First-principles data

crystal & space group & method & hole mass (harmonic mean over directions) [m_e] \\
\hline
Ga$_2$TeSe & P3m1 & r2SCAN+D3(BJ) & 0.203 \\